bare Ru(0001), surface Ru atom (bonded to 9 Ru, and to F of the adsorbate; level with the adsorbate-free surface's top heavy atom; one of 7 alike) beside the adsorbed product of the step WF6 → WF5* + F*, coverage 0.99 per nm² by r²SCAN+rVV10 (remark: the product may have lower forms) -> shortest Ru–Ru bond length 2.56 Å, length of the longest ruthenium–ruthenium bond 2.79 Å, distance from surface Ru to the bonded F atom of the adsorbate 2.18 Å